At the rev-vdW-DF2 level, the reaction HCl* → Cl* + H* on Si-terminated CoSi2(111) precovered with 8.1 Cl per nm² (1.12 nm² cell) (remark: this method missed its lab check on clean surfaces' barriers; the barrier may be too high, as the path starts above the reactants' lowest state; the surface itself rearranges) shows a TS energy vs. gas-phase reactant of 1.63 eV and a transition-state destabilization relative to the clean surface, both energies referenced to the gas (positive = less stable) of 1.64 eV.
According to ωB97M-V//ωB97X-D3(BJ), the gas-phase dissociative ionization e⁻ + GeCl3(NHMe) → GeCl3⁺ + NHMe + 2 e⁻ (remark: not checked against measurements) has a thermochemical threshold Eth(0 K) of 11.77 eV.
According to HSE06 on r²SCAN+rVV10 geometries, Y-doped wurtzite AlN with Y on 25% of cation sites (relaxed lattice parameters and positions (zero stress), one Al36Y12N48 SQS, no configurational averaging) (remark: this method missed its lab check) has a calculated energy band gap (counting any defect levels) of 4.14 eV.
At the DD-PBE0 on HSE06 geometries level, As on N's site in wurtzite GaN (P63mc) (charge +1, spin 1/2, about C1 symmetry) shows a total spin population on the As atoms of 0.37 electrons, a total spin population on the Ga atoms of 0.11 electrons and a total spin population on the N atoms of 0.52 electrons.
At the scalar-relativistic r²SCAN level, a two-atom system of uncharged K and Sr in free space (different orbitals for different spins, lowest state found) shows a ⟨S²⟩(R = 0.25 Å) of 0.77, a ⟨S²⟩(R = 0.3 Å) of 0.79, a ⟨S²⟩(R = 0.35 Å) of 0.82, a ⟨S²⟩(R = 0.4 Å) of 0.75, a ⟨S²⟩(R = 0.45 Å) of 0.75 and a ⟨S²⟩(R = 0.5 Å) of 0.75.
At the optB88-vdW//rev-vdW-DF2 level, the reaction CCCHCHC(C)CC* → CHCHCC* + CCCC* on Ru(10-15) (remark: the same calculation in rev-vdW-DF2 missed its lab check) shows an activation energy from the adsorbed reactant of 1.45 eV.
At the r²SCAN-D4//PBE0-D3(BJ) level, the gas-phase reaction S(NH2)2 → S(NH2) + NH2 (remark: not checked against measurements) shows a BDE at 298 K of 233.5 kJ mol⁻¹.
According to ωB97M-V//ωB97X-D3(BJ), the gas-phase dissociation Sn(O)H⁻ → SnO⁻ + H (remark: not checked against measurements) has a dissociation energy at 0 K of 2.47 eV.
According to optB88-vdW//rev-vdW-DF2, the reaction Ti(cyclo[CCHCHCHCHCH])* → Ti* + cyclo[CCHCHCHCHCH]* on Si-terminated TiSi(210) (axes b < c < a) (remark: this method puts whole depositions too far uphill) has a reaction energy at infinite separation of the adsorbed species of 1.78 eV.
According to transition-state theory on rev-vdW-DF2//r²SCAN+rVV10, the etch step (*O)3SiH + HF(g) → (*O)2SiHF + *OH (HF breaking the Si-O back bond) on α-cristobalite SiO2(101) with 4.9 Si-H per nm² (cell area 1.63 nm²) (remark: r2SCAN+rVV10 missed its lab check on barriers) has a log10 of the rate of passage through the TS in s⁻¹ per free site from the gas-phase reactant at 1 Torr and 25 °C of -10.5, a log10 of the rate of passage through the TS in s⁻¹ per free site from the gas-phase reactant at 1 Torr and 250 °C of -4.9, a log10 of the rate of passage through the TS in s⁻¹ per free site from the gas-phase reactant at 1 Torr and 600 °C of -1.9, a log₁₀ of the surface reaction rate constant k (s⁻¹) from the adsorbed state at 25 °C of -5.4, a log₁₀ of the surface reaction rate constant k (s⁻¹) from the adsorbed state at 250 °C of 2.0 and a log₁₀ of the surface reaction rate constant k (s⁻¹) from the adsorbed state at 600 °C of 5.8.
At the PW6B95-D3(BJ)//ωB97X-D3(BJ) level, the reactant complex of the gas-phase abstraction Ir(MeCp)(chd) + Cl → Ir(cyclo[C(CH2)CHCHCHCH])(chd) + HCl (doublet; chd: 1,3-cyclohexadiene) (remark: not checked against measurements) shows an enthalpy minus the summed enthalpies of the isolated reactants, all at 298 K of -129.1 kJ mol⁻¹.
At the PBEsol on HSE06 geometries level, an N vacancy (charge 0; spin moment 1 μB; 3.4 Å into the amorphous Si3N4 from the interface at the metal face (0001) of Al0.25Ga0.75N; nearest its centre are Si at 1.7 Å, Si at 1.8 Å and Si at 1.8 Å) in a stack of Al0.25Ga0.75N/Si3N4 heterostructure formed on the polar surfaces of Al0.25Ga0.75N (remark: atoms' shifts narrowly missed their lab check; one small model of the interface) shows a defect-induced initial-state ΔEB(Si 2p) for one atom at a distance of 3.4 Å from the defect center of 0.18 eV and a defect-induced initial-state ΔEB(Si 2p) for one atom at a distance of 3.5 Å from the defect center of 0.16 eV.